1. monoclinic Ca$_{2}$ZnN$_{2}$ in C2/m: r2SCAN (remark: without LO-TO splitting) highest phonon wavenumber at q = 0 (without LO–TO splitting) 603 cm-1
2. cubic Mg$_{3}$Ca in Fm$\bar{3}$m: r2SCAN (remark: without LO-TO splitting) highest phonon wavenumber at q = 0 (without LO–TO splitting) 238 cm-1